DFT results

| formula | system | theory | remark | result |
|---|---|---|---|---|
| monoclinic hafnia | pair made of Lu on the Hf site and Lu on the Hf site (LuHf–LuHf), charge -1, spin 1/2, about C1 symmetry, nucleus: O with 2 Hf at 2.00 to 2.09 Å and 1 Lu at 2.16 Å, 2.81 Å from the atom with the most spin | PBEsol on HSE06 geometries | this charge is never the stable one | isotropic ¹⁷O hyperfine coupling a -4.63 MHz; axial ¹⁷O hyperfine coupling b (A∥ = a + 2b) -7.66 MHz; quadrupole coupling eQVzz/h of ¹⁷O 1.14 MHz; net spin on the atom (in its Voronoi cell) 0.048 electrons |
| sapphire (aluminum oxide) | pair made of Ga on the Al site and an O vacancy (GaAl–VO), charge -1, spin 1/2, about C1 symmetry, nucleus: O with 4 Al at 1.85 to 2.01 Å, 2.95 Å from the atom with the most spin | DD-PBE0 on HSE06 geometries | - | isotropic ¹⁷O hyperfine coupling a -38.6 MHz; axial ¹⁷O hyperfine coupling b (A∥ = a + 2b) -4.01 MHz; quadrupole coupling eQVzz/h of ¹⁷O 2.44 MHz; net spin on the atom (in its Voronoi cell) 0.033 electrons |
| baddeleyite (zirconium dioxide) | Pd on the Zr site (PdZr), charge -3, spin 1/2, about C1 symmetry, nucleus: O with 3 Zr at 2.12 to 2.17 Å and 1 Pd at 2.26 Å, 2.26 Å from the atom with the most spin | PBEsol on HSE06 geometries | - | isotropic ¹⁷O hyperfine coupling a -50.4 MHz; axial ¹⁷O hyperfine coupling b (A∥ = a + 2b) -13.3 MHz; net spin on the atom (in its Voronoi cell) 0.085 electrons |
| α-quartz germania | Ti on the Ge site (TiGe), charge +1, spin 1/2, about C1 symmetry, nucleus: O with 1 Ge at 1.76 Å and 1 Ti at 1.76 Å, 2.88 Å from the atom with the most spin | DD-PBE0 on HSE06 geometries | a lower, rearranged state exists | isotropic ¹⁷O hyperfine coupling a -2.86 MHz; axial ¹⁷O hyperfine coupling b (A∥ = a + 2b) -3.75 MHz; quadrupole coupling eQVzz/h of ¹⁷O -4.71 MHz; net spin on the atom (in its Voronoi cell) 0.020 electrons |